Simulation summary

Formula  Symmetry  Case  Theory  Result
ordered AlP0.5Sb0.5  Cm  phosphorus-site selenium (site 1 of 3), 16.7% Se  r2SCAN  lattice constant a 13.60 Å; lattice constant b 4.204 Å; lattice constant c 11.52 Å; mean distance from the doped site to its 4 nearest neighbours 2.595 Å; change in volume per atom 1.213 %
InSn3  I4/mmm  indium-site silver, 1 in 9  r2SCAN  lattice constant a 4.657 Å; lattice constant c 9.925 Å; mean distance from the doped site to its 12 nearest neighbours 3.255 Å; change in volume per atom -0.966 %
NaLiTe  P-62m  tellurium-site iodine (next to 6 Li and 3 Na), 1 in 9  r2SCAN  lattice constant a 7.547 Å; lattice constant c 4.608 Å; mean distance from the doped site to its 9 nearest neighbours 3.219 Å; change in volume per atom 2.706 %
MgHg3Zn2Te6  P3m1  -  PBEsol  lattice constant a 4.491 Å; lattice constant c 22.05 Å
L12 CoPt3  -  cobalt-site tantalum, 1 in 8  r2SCAN  lattice constant a 3.885 Å; mean distance from the doped site to its 12 nearest neighbours 2.756 Å; change in volume per atom 1.142 %
KNaPtTe2  Cmc2_1  tellurium-site bromine (7-fold site), 1 in 12  r2SCAN  lattice constant a 3.994 Å; lattice constant b 12.14 Å; lattice constant c 12.40 Å; mean distance from the doped site to its 2 nearest neighbours 2.867 Å; change in volume per atom -0.705 %
delta-Al3Ni2  P-3m1  aluminum-site iron (11-fold site), 1 in 18  r2SCAN  lattice constant a 3.998 Å; lattice constant c 4.864 Å; mean distance from the doped site to its 11 nearest neighbours 2.636 Å; change in volume per atom -0.171 %
H8CdCuO4Cl4  P-1  chlorine-site bromine (2-fold site), 1 in 12  PBEsol  lattice constant a 3.998 Å; lattice constant b 6.970 Å; lattice constant c 8.496 Å; mean distance from the doped site to its nearest neighbour 2.431 Å; change in volume per atom 0.998 %
Ge2AlTaO6  R3  -  r2SCAN+rVV10  lattice constant a 4.955 Å; lattice constant c 19.40 Å; density 5.424 g/cm³; mean distance to the nearest neighbour 1.925 Å; mean spacing of the layers 6.467 Å
K4Cu2SbBi  Amm2  copper-site zinc, 1 in 8  r2SCAN  lattice constant a 6.278 Å; lattice constant b 10.62 Å; lattice constant c 8.068 Å; mean distance from the doped site to its 3 nearest neighbours 2.582 Å; change in volume per atom 0.955 %
Ra2HgAs2  P4/mbm  -  r2SCAN  lattice constant a 8.624 Å; lattice constant c 4.655 Å
ordered In0.25Ga0.75N  R3m  -  HSE06  lattice constant a 3.265 Å; lattice constant c 32.19 Å